Si3Ge3N8 in C2 was studied in PBE+D3(BJ) (remark: doubtful: it includes the strain energy of another functional's geometry), where its mixing enthalpy with respect to I-43d Ge3N4 and I-43d Si3N4 equals 2.790 meV/atom.
tetragonal Si5GeN8 in #82 was studied in DFT (PBE), where its mixing enthalpy with respect to I-43d Ge3N4 and I-43d Si3N4 equals 4.513 meV/atom.